- alpha-Sr2VO4, neutral vanadium self-interstitial, 35-atom supercell: DFT-PBEsol (remark: doubtful) maximum spin magnetic moment on a single atom 1.354 Bohr magnetons
- rhombohedral CrBr3, sheet, 1 ML: r2SCAN+rVV10 maximum spin magnetic moment on a single atom 3.041 Bohr magnetons
- K8Ta4Sb4O23N (P4mm): DFT (LDA) maximum spin magnetic moment on a single atom 0.648 Bohr magnetons
- MnBi2S2Te2 (R3m), sheet, N = 2 layers: DFT (LDA) maximum spin magnetic moment on a single atom 4.606 Bohr magnetons
- alpha-BiFeO3: DFT-r2SCAN maximum spin magnetic moment on a single atom 3.758 Bohr magnetons [experiment: ordered moment = 3.7 μB (perovskite, for Fe, neutron diffraction)]
- CdHgTe2 (P3m1), neutral Cd-on-Te antisite (next to 1 Cd and 3 Hg), 36-atom cell: PBE0 maximum spin magnetic moment on a single atom 0.000 Bohr magnetons
- Fe4Co (R-3m), (0001) surface plane, d_slab = 12.3 Å: DFT-PBE maximum spin magnetic moment on a single atom 2.846 Bohr magnetons
- Be4TeO7 (F-43m), neutral Te vacancy, 48-atom supercell: DFT-PBE maximum spin magnetic moment on a single atom 0.505 Bohr magnetons